We ran LDA on the (110) surface of TiFe2Ga in Fm-3m (6.1 Å film) and found that its E_vac − EF is 4.84 eV.
When yttrium incorporated on the strontium sublattice (site 2 of 3) in Sr5CaO6 in C2/m (20% Y-doped) is calculated with r2SCAN, the a is 6.180 Å, the cell parameter along the b axis is 10.68 Å, the lattice parameter c is 6.128 Å, the average nearest-neighbor distance at the 6-coordinate dopant site is 2.368 Å and the ΔV_atom/V_atom is -4.140 %.
We ran r2SCAN on Ba2SiS4 in P2_1/m and found that its a is 6.679 Å, its cell parameter along the b axis is 6.776 Å and its lattice parameter c is 8.933 Å.
When HfPdCu in P4/mmm is calculated with r2SCAN, the B0 is 164 GPa.
We ran r2SCAN on cadmium incorporated on the zinc sublattice in Zr5ZnSb3 in P6_3/mcm (1/4 substitution) and found that its substitutional energy is 0.93 eV.
When the ScGaN2(10-10) surface in R-3m (5.4 Å thick film) is calculated with sX-LDA (remark: doubtful: it includes the strain energy of another functional's geometry), the specific surface energy is 1.93 J/m2.
We ran r2SCAN on the Sr2Ni3(10-10) surface in P-3m1 (3.5 Å thick film) and found that its average nearest-neighbour interatomic distance is 2.476 Å, its film thickness measured between the outermost atomic centers is 2.185 Å and its minimum distance between any two atoms is 2.259 Å.
When the (11-20) surface of InGa2BAs4 in R3m (5.9 Å film) is calculated with r2SCAN, the average nearest-neighbour interatomic distance is 2.284 Å, the film thickness measured between the outermost atomic centers is 4.585 Å and the minimum distance between any two atoms is 1.755 Å.
When the TaAl(10-10) surface in P6_3/mmc (12.6 Å thick film) is calculated with TM (remark: doubtful: it includes the strain energy of another functional's geometry), the specific surface energy is 2.34 J/m2.
When BaInTeO6 in P312 is calculated with LDA, the density of states within about 0.2 eV of the Fermi energy is 1.070 states/eV per atom.
We ran LDA on neutral thallium on the lanthanum site in LaHg2Tl in Fm-3m (relative to the pure elements, supercell of 32 atoms) (remark: doubtful: it includes the strain energy of another functional's geometry) and found that its formation energy E_f is 1.83 eV.
When the neutral gallium vacancy in Ga4As3Sb in I-42m (relative to the pure elements, supercell of 40 atoms) is calculated with MACE-MPA-0 (machine-learned potential), the formation energy E_f is 1.58 eV.
When a 2D slab of SbSe2 in R-3m (1 monolayer) is calculated with HSE06+D3(BJ), the E_vac − EF is 5.43 eV.
When the (100) surface of ScRu4Sn3 in I4/mmm (11.2 Å film) is calculated with PBEsol, the density of states within about 0.2 eV of the Fermi energy is 0.642 states/eV per atom.
We ran HSE06 on neutral lanthanum on the gold site in LaAuO3 in P2_1/m (30-site supercell) and found that its theoretical largest spacing between adjacent energy levels near the Fermi level is 3.542 eV and its theoretical HOMO-LUMO gap is 3.542 eV.
We ran PBEsol on the MnSbSe2Br(010) surface in Pnma (7.9 Å thick film) (remark: not the ground state) and found that its net magnetization is 1.00 μ_B/atom.